DFT results

| crystal | space group | case | method | remark | result |
|---|---|---|---|---|---|
| α-Al2O3 | - | iridium incorporated on the aluminum sublattice, charge +3, spin 3/2, about C3 symmetry, nucleus: O with 1 Ir at 1.87 Å and 3 Al at 1.93 to 2.12 Å, 1.87 Å from the atom with the most spin, mean of 3 alike | HSE | - | ¹⁷O Fermi contact term -8.44 MHz; uniaxial hyperfine constant b of the oxygen-17 nucleus (A∥ = a + 2b) 8.51 MHz; oxygen-17 quadrupole coupling constant (QCC) -3.99 MHz; quadrupole asymmetry parameter 0.10; spin-up minus spin-down electron count in the atom's Voronoi cell 0.288 electrons; l = 0 projected spin population in the atom's PAW sphere 0.005 electrons |
| hexagonal La2O3 | P-3m1 | Hf on La's site next to Sr on La's site, charge +1, spin 1/2, about C1 symmetry, nucleus: O with 1 Hf at 2.01 Å and 3 La at 2.52 to 2.81 Å, part of the defect, 2.42 Å from the atom with the most spin | r2SCAN on HSE06 geometries | a lower, rearranged state exists; in a test radical the isotropic part was over 25% off the all-electron value | ¹⁷O Fermi contact term -51.2 MHz; uniaxial hyperfine constant b of the oxygen-17 nucleus (A∥ = a + 2b) -39.2 MHz |
| rocksalt MgO | - | titanium incorporated on the magnesium sublattice complexed with aluminum incorporated on the magnesium sublattice, charge 0, spin 3/2, about C2v symmetry, nucleus: O with 1 Al at 1.91 Å, 4 Mg at 2.02 to 2.33 Å and 1 Ti at 2.23 Å, 2.23 Å from the atom with the most spin, mean of 2 alike | PBEsol on HSE06 geometries | not a gapped ground state in this method | ¹⁷O Fermi contact term -8.95 MHz; uniaxial hyperfine constant b of the oxygen-17 nucleus (A∥ = a + 2b) 0.96 MHz; oxygen-17 quadrupole coupling constant (QCC) -1.40 MHz; spin-up minus spin-down electron count in the atom's Voronoi cell 0.058 electrons |
| monoclinic HfO2 | - | silicon incorporated on the hafnium sublattice complexed with indium incorporated on the hafnium sublattice, charge 0, spin 1/2, about C1 symmetry, nucleus: O with 1 Si at 1.83 Å and 2 Hf at 2.11 Å, 2.48 Å from the atom with the most spin | PBEsol on HSE06 geometries | a lower, rearranged state exists | ¹⁷O Fermi contact term -2.58 MHz; uniaxial hyperfine constant b of the oxygen-17 nucleus (A∥ = a + 2b) -4.83 MHz; oxygen-17 quadrupole coupling constant (QCC) -2.55 MHz; spin-up minus spin-down electron count in the atom's Voronoi cell 0.029 electrons |
| beta-Ga2O3 | C2/m | beryllium incorporated on the gallium sublattice complexed with aluminum incorporated on the gallium sublattice, charge 0, spin 1/2, on the Ga site with 4 O at a mean 1.84 Å and the Ga site with 6 O at a mean 2.00 Å, about C1 symmetry, nucleus: O with 1 Be at 1.60 Å and 2 Ga at 1.83 to 1.94 Å, 2.7 Å from the atom with the most spin, the higher in isotropic coupling's size of 2 such | DD-PBE0 on HSE06 geometries | - | ¹⁷O Fermi contact term -3.14 MHz; uniaxial hyperfine constant b of the oxygen-17 nucleus (A∥ = a + 2b) -3.84 MHz; oxygen-17 quadrupole coupling constant (QCC) 5.57 MHz; spin-up minus spin-down electron count in the atom's Voronoi cell 0.019 electrons |
| HfSiO4 | I41/amd | Si on Hf's site next to a vacancy of Hf, charge -1, spin 1/2, about C1 symmetry, nucleus: O with 1 Si at 1.63 Å and 2 Hf at 2.11 to 2.32 Å, 2.78 Å from the atom with the most spin | r2SCAN on HSE06 geometries | in a test radical the isotropic part was over 25% off the all-electron value | ¹⁷O Fermi contact term -6.52 MHz; uniaxial hyperfine constant b of the oxygen-17 nucleus (A∥ = a + 2b) -6.09 MHz |
| monoclinic ZrO2 | P21/c | niobium incorporated on the zirconium sublattice complexed with germanium incorporated on the zirconium sublattice, charge 0, spin 1/2, about C1 symmetry, nucleus: O with 3 Zr at 2.09 to 2.17 Å, 2.54 Å from the atom with the most spin | DD-PBE0 on HSE06 geometries | this charge is never the stable one | ¹⁷O Fermi contact term -36.1 MHz; uniaxial hyperfine constant b of the oxygen-17 nucleus (A∥ = a + 2b) -5.49 MHz; oxygen-17 quadrupole coupling constant (QCC) -1.20 MHz; spin-up minus spin-down electron count in the atom's Voronoi cell 0.046 electrons |
| anatase TiO2 | I41/amd | nitrogen incorporated on the oxygen sublattice complexed with nitrogen incorporated on the oxygen sublattice, charge -1, spin 1/2, about C1 symmetry, nucleus: O with 3 Ti at 1.89 to 2.02 Å, 2.8 Å from the atom with the most spin | r2SCAN on HSE06 geometries | this charge is never the stable one; in a test radical the isotropic part was over 25% off the all-electron value | ¹⁷O Fermi contact term -9.83 MHz; uniaxial hyperfine constant b of the oxygen-17 nucleus (A∥ = a + 2b) -3.78 MHz |
| tetragonal rutile SnO2 | - | nitrogen incorporated on the oxygen sublattice complexed with aluminum incorporated on the tin sublattice, charge -1, spin 1/2, about C2v symmetry, nucleus: O with 3 Sn at 2.04 to 2.09 Å, 2.74 Å from the atom with the most spin | HSE | - | ¹⁷O Fermi contact term 7.20 MHz; uniaxial hyperfine constant b of the oxygen-17 nucleus (A∥ = a + 2b) -1.06 MHz; oxygen-17 quadrupole coupling constant (QCC) 6.24 MHz; quadrupole asymmetry parameter 0.17; spin-up minus spin-down electron count in the atom's Voronoi cell -0.002 electrons; l = 0 projected spin population in the atom's PAW sphere -0.001 electrons |
| ordered Hf0.5Zr0.5O2 | Pc | strontium incorporated on the hafnium sublattice complexed with magnesium incorporated on the hafnium sublattice, polar orthorhombic phase, Hf and Zr in alternate (001) planes, charge -1, spin 1/2, about C1 symmetry, nucleus: O with 1 O at 1.33 Å, 1 Mg at 2.13 Å and 1 Zr at 2.27 Å, with the most spin | r2SCAN on HSE06 geometries | this charge is never the stable one; in a test radical the isotropic part was over 25% off the all-electron value | ¹⁷O Fermi contact term -55.2 MHz; uniaxial hyperfine constant b of the oxygen-17 nucleus (A∥ = a + 2b) -73.3 MHz |
| alpha-quartz GeO2 | - | hydrogen in an interstitial position complexed with hafnium incorporated on the germanium sublattice, charge 0, spin 1/2, about C1 symmetry, nucleus: O with 2 Ge at 1.73 to 1.78 Å, 1.78 Å from the atom with the most spin | DD-PBE0 on HSE06 geometries | this charge is never the stable one | ¹⁷O Fermi contact term -37.6 MHz; uniaxial hyperfine constant b of the oxygen-17 nucleus (A∥ = a + 2b) -4.04 MHz; oxygen-17 quadrupole coupling constant (QCC) -7.89 MHz; spin-up minus spin-down electron count in the atom's Voronoi cell 0.025 electrons |
| cubic Y2O3 | Ia-3 | Ge on Y's site next to Ge on Y's site, charge -1, spin 1/2, on the Y site with 6 O at a mean 2.28 Å and the Y site with 6 O at a mean 2.28 Å, about C1 symmetry, nucleus: O with 3 Y at 2.15 to 2.24 Å, 2.86 Å from the atom with the most spin | r2SCAN on HSE06 geometries | this charge is never the stable one; in a test radical the isotropic part was over 25% off the all-electron value | ¹⁷O Fermi contact term -61.1 MHz; uniaxial hyperfine constant b of the oxygen-17 nucleus (A∥ = a + 2b) -14.1 MHz |